{"formula": "InIrSe", "sg": "Pmn21", "xc": "DFT (PBE)", "total magnetic moment per atom [μB per atom]": 0.00}
{"formula": "HgNb3S6", "sg": "P-6m2", "xc": "DFT (PBEsol)", "mass density [g cm⁻³]": 5.84, "density of states at the Fermi level [per eV per atom]": 0.57}
{"formula": "tetragonal RbTlI3Br", "sg": "No. 107", "xc": "r2SCAN meta-GGA", "mean atomic volume [Å³/atom]": 45.3}
{"formula": "monoclinic BiThO3(IO3)", "sg": "No. 7", "xc": "r2SCAN, of the electrons alone, at long wavelengths", "birefringence": 0.134, "optical index n": 2.206}
{"formula": "monoclinic Si7PH7", "sg": "No. 6", "xc": "r2SCAN+rVV10, averaged at 300 K", "average hole effective mass [mₑ]": 0.37}
{"formula": "TaAs2S2", "sg": "P3m1", "xc": "anisotropic Eliashberg theory in PBEsol", "anisotropic Eliashberg Tc [K]": 5.6}
{"formula": "Rb2Ge2O5", "sg": "Cc", "xc": "the Bethe-Salpeter equation (on r2SCAN's bands, from G0W0's gap)", "calculated first bright exciton energy (based on the G0W0 gap) [eV]": 5.07}
{"formula": "hexagonal Re-Os compound Re3Os", "sg": "No. 194", "xc": "r2SCAN meta-GGA", "total magnetic moment per atom [μB per atom]": 0.00}